Calculated properties

With r2SCAN, we obtain for TiNi<sub>2</sub>Zn intermetallic (Fm-3m, cubic) a formation energy of -0.4 eV/atom.